Simulation summary

rev-vdW-DF2 gives Mo(321) with adsorbed SiO (remark: this method missed its lab check) an E_ads (negative if bound) of -4.48 eV and a reaction energy to form it from the gases H2O, SiH4 and H2 of -3.17 eV.

vdW-DF2 predicts that clean c-TaN(100) substrate, distorted, after TiI4 adsorption (adsorbed without dissociation, 0.65/nm²) (remark: the same calculation in r2SCAN+rVV10 missed its lab check; the clean slab has a lower form in this method; distant slab atoms move, so it may depend on the cell's size; the thin slab distorts; the surface is metastable, as it has a lower form) has an adsorption energy E_ads (negative = exothermic) of -3.59 eV.

HSE06-D3//r2SCAN+rVV10 gives ZrCl4 on amorphous Si3N4 (4.3 NH2 and 4.3 NH per nm²) (adsorbed without dissociation, 0.86/nm²) (remark: not checked against measurements; one small patch, and a learned potential made the glass; the surface is metastable, as it has a lower form) an adsorption energy E_ads (negative = exothermic) of -2.35 eV.

RPBE-D3//r2SCAN+rVV10 gives WF6 on the chlorinated (-111) surface of monoclinic HfO2, carrying 2.3 terminal and 6.9 bridging Cl per nm² (adsorbed without dissociation, 0.76/nm²) (remark: not checked against measurements) an adsorption energy E_ads (negative = exothermic) of -0.30 eV.